stannous sulfate (SnSO₄) (#62), (001) surface, O-terminated, with O and S beneath / r²SCAN+rVV10 / outward displacement of the outermost O atoms relative to the slab centre: 0.04 Å
Cu₂CdGeTe₁.₅Se₂.₅ (#121), random alloy / r²SCAN+rVV10 / alloy mixing energy E_mix: 13.8 meV per atom / Ω (regular solution model): 0.117 eV per shared site / density: 5.89 g/cm^3 / volume in excess of the Vegard's law prediction: 0.0 %
(100)-oriented SrCaTi₂O₆ surface (#26), CaO-terminated, with O beneath, from the bulk band edges / DFT-HSE06 / electron affinity: 1.25 eV
Cs2U2O7 (C2/m), (001) surface, ending in Cs over O / DFT-r2SCAN / scalar surface stress ½ Tr f (positive if tensile): -0.1 N/m
Y0.75Sc0.25B2 (P6/mmm), random alloy / DFT-r2SCAN / alloy mixing energy E_mix: 24.3 meV per atom / Ω (regular solution model): 0.389 eV per shared site / density: 4.73 g/cm^3 / volume in excess of the Vegard's law prediction: 0.4 %
trilithium heptaphosphide (Li₃P₇) (#19), O replacing P, 4a site at x = 0.03, y = 0.93, z = 0.23, growth conditions giving the lowest defect formation energy / r²SCAN with HSE06 band edges / formation energy at the VBM for charge state +1: 1.47 eV / formation energy at the VBM for charge state 0: 2.44 eV / formation energy at the VBM for charge state -1: 3.44 eV
ZnSn0.25Si0.75As2 (I-42d), random alloy / DFT-HSE06 / computed electronic band gap: 1.71 eV
Sr2MgH6 (P-3m1), H vacancy / r²SCAN with HSE06 band edges / zero-phonon line for hole capture in charge state 0: 2.56 eV / Franck–Condon shift for hole capture at charge 0: 0.95 eV / average vibrational quantum for hole capture by a center of charge 0: 85 meV / lower bound to the Huang-Rhys S factor for hole capture at a centre in charge state 0: 11.2 / classical barrier for nonradiative hole capture in charge state 0: 0.69 eV / luminescence band maximum for radiative capture of a hole by the defect with charge 0: 1.62 eV
bismuth tungstate (Bi₂WO₆) (#12), (001) surface, Bi-terminated, with O beneath / DFT-r2SCAN / empty surface state depth below E_C: 0.15 eV / scalar surface stress ½ Tr f (positive if tensile): 0.7 N/m
aluminum selenide (Al₂Se₃) (#9), Al interstitial, Δμ at the growth limit of lowest defect ΔH_f / r²SCAN+rVV10 with HSE06 band edges / formation energy at the VBM for charge state +3: -2.48 eV / formation energy at the VBM for charge state +2: -1.01 eV / formation energy at the VBM for charge state +1: 0.06 eV / formation energy at the VBM for charge state 0: 2.67 eV / formation energy at the VBM for charge state -1: 5.35 eV
HoCuSb2 (P4/nmm), neutral Sb vacancy, site 2b at 0.75 0.25 0.5, Sb-rich / DFT-r2SCAN / unrelaxed formation energy E_f: 0.91 eV / change in net magnetisation with 4f moments omitted: 0.0 μB
(110)-oriented HfSnO₄ surface (#65), O-terminated, with Hf beneath, from the bulk band edges / DFT-HSE06 / ionization potential (IP): 8.96 eV
(010)-oriented monoclinic potassium chromium trifluoride surface, terminated by a half-occupied layer of K, with F beneath, from the bulk band edges / r²SCAN+U / electron affinity: 0.71 eV
BeZnSn2As4 (I-4), C on As's site, in the growth that favours it most / r²SCAN with HSE06 band edges / midgap formation energy: 2.38 eV
(111)-oriented L12 Ti₃Hg surface, Ti₃Hg-terminated, with Ti₃Hg beneath / DFT-r2SCAN / scalar surface stress ½ Tr f (positive if tensile): 0.9 N/m
BaSi₆N₈ (#44), Si vacancy defect, Wyckoff position 4d (0, 0.37, 0.48) / r²SCAN with HSE06 band edges / full width at half maximum of the emission band at room temperature for electron capture at charge -1: 0.63 eV